A sheet of WTe2 (+1% biaxial strain in its plane) was studied in HSEsol, where its E_vac − E_VBM equals 5.09 eV.
A 2D sheet of InGaTe₂ was studied in PBEsol+D3(BJ) (remark: doubtful), where its E_vac − E_VBM equals 5.15 eV.
A sheet of SnO2 was studied in r²SCAN, where its E_vac − E_VBM equals 8.72 eV.
A 2D sheet of InSb₃Se₄Te₂ (same cell size and shape as BiSb₃Se₄Te₂) was studied in GGA-PBEsol (remark: doubtful), where its E_vac − E_VBM equals 5.42 eV.
A sheet of Sc2SeTe2 was studied in GGA-PBEsol (remark: doubtful), where its E_vac − E_VBM equals 5.34 eV.
A sheet of Pb2SSe was studied in GGA-PBE (remark: doubtful), where its E_vac − E_VBM equals 4.57 eV.
A 2D sheet of TiBr₂ (same cell size and shape as ZrBr₂) was studied in HSE, where its E_vac − E_VBM equals 4.96 eV.
Within PBEsol+U, a 2D sheet of CdMnCl₄ (+2.4% equibiaxial in-plane strain) is found to have an E_vac − E_VBM of 7.44 eV.
Within r²SCAN, a sheet of W2S3Se (+0.5% uniaxial strain along a shortest lattice vector) (remark: doubtful) is found to have an E_vac − E_VBM of 5.52 eV.
Within GGA-PBEsol, a 2D sheet of AlFeP₂S₆ (+1.2% uniaxial strain along the shortest lattice vector) is found to have an E_vac − E_VBM of 4.46 eV.
Within HSE, a 2D sheet of ScBCO (remark: doubtful) is found to have an E_vac − E_VBM of 4.89 eV.
Within revPBE+D3(BJ), a sheet of AgP2BiSe6 (-1.5% biaxial strain in its plane) (remark: doubtful) is found to have an E_vac − E_VBM of 5.61 eV.
A 2D sheet of AlN (-0.8% equibiaxial in-plane strain) was studied in HSE, where its E_vac − E_VBM equals 6.14 eV.
Within PBE0@PBE, a 2D sheet of Hf₂Se₃S (-1.6% uniaxial strain along the shortest lattice vector) is found to have an E_vac − E_VBM of 6.23 eV.
A 2D sheet of ScFeCl₆ (-1% equibiaxial in-plane strain) was studied in rSCAN, where its E_vac − E_VBM equals 7.97 eV.
Within HSE, a 2D sheet of GeBi₂Te₄ (remark: doubtful) is found to have an E_vac − E_VBM of 5.55 eV.
A sheet of BSb was studied in GGA-PBE, where its E_vac − E_VBM equals 4.50 eV.
Within DFT-LDA, a 2D sheet of ZrSn₃S₈ is found to have an E_vac − E_VBM of 6.79 eV.
Within HSE, a 2D sheet of HfZrSe₄ (-3% uniaxial strain along the shortest lattice vector) is found to have an E_vac − E_VBM of 5.73 eV.
Within DFT-LDA, a sheet of ZrI2 is found to have an E_vac − E_VBM of 4.29 eV.
A sheet of Hg6Si2O7 (-1.2% uniaxial strain along a shortest lattice vector) was studied in DFT-LDA, where its E_vac − E_VBM equals 4.98 eV.
Within GGA-PBE, a sheet of Sn3SSe5 (remark: doubtful) is found to have an E_vac − E_VBM of 6.03 eV.
Within r2SCAN+SOC, a sheet of Zr2S2SeTe (+1.5% biaxial strain in its plane) (remark: doubtful) is found to have an E_vac − E_VBM of 5.34 eV.
Within HSE, a 2D sheet of CdMgCl₄ (+3.2% equibiaxial in-plane strain) is found to have an E_vac − E_VBM of 8.99 eV.